Computed values

FeSb2F12 (#2) | r2SCAN+U+rVV10 | elastic modulus c11 41.2 GPa | elastic modulus c12 18.1 GPa | elastic modulus c13 16.2 GPa | elastic modulus c22 58.8 GPa | elastic modulus c23 17.9 GPa | elastic modulus c33 42.3 GPa
RhAl5 (I4/mcm) | r²SCAN | reflectance at 450 nm 55 % | reflectance at 550 nm 58 % | reflectance at 633 nm 56 % | reflectance at 650 nm 56 %
Ta6Mo (#12) | r²SCAN | 5d-projected local density of states at the Fermi level per eV per tantalum atom 0.92 | 4d-projected local density of states at the Fermi level per eV per molybdenum atom 0.62
TlCuZrTe2S (#63) | r2SCAN+rVV10 | g(EF) 0.015 per eV per atom